| crystal | symmetry | system | functional | remark | Voronoi spin population of the atom [electrons] |
|---|---|---|---|---|---|
| 4H-CSi | No. 186 | substitutional Au on the Si site (AuSi), 4H polytype, charge -1, spin 1, on the hexagonal site of Si, about Cs symmetry, nucleus: Si with 4 C at 1.81 to 1.90 Å, 3.06 Å from the atom with the most spin, mean of 3 alike | r2SCAN on HSE06 geometries | the ground state is unsure | 0.009 |